First-principles data

crystal; space group; system; theory; remark; m_e* [mₑ]; experiment
SrVSbO6; Cm; -; vdW-DF2; doubtful; 3.57; -
trigonal GaInSSe; P3m1; two-dimensional structure, 4-layer-thick film; rVV10; doubtful: the gap is so narrow that the bands may be inverted; 0.15; -
AlOCl; Pca21; -; DFT-LDA; -; 0.49; -
monoclinic Ba₂N₆BrCl; Pm; -; DFT (PBEsol); -; 1.00; -
monoclinic In₂SSe₂; C2/m; two-dimensional structure, 1 ML; HSE06+D3(BJ); -; 0.46; -
gamma-InSe; R3m; two-dimensional structure, 1 ML; rVV10; -; 0.17; -
trigonal SnO₂; P3̄m1; -; r2SCAN+D3(BJ); -; 0.29; SnO2 (P42/mnm): electron mass 0.3 m_e (density-of-states)
triclinic AlGaMgSe₂STe; P1; -; DFT (r2SCAN); -; 0.26; -
monoclinic PtHfS₃Se; Pm; two-dimensional structure, 1 ML; MS-PBEl; -; 0.39; -
tetragonal MgBaO₂; P4/nmm; -; DFT (PBEsol); -; 0.51; -
monoclinic AlGaS₂Se; Cm; -; MS-PBEl; doubtful; 0.28; -
trigonal GaInSeTe; P3m1; -; r2SCAN+D3(BJ); -; 0.16; -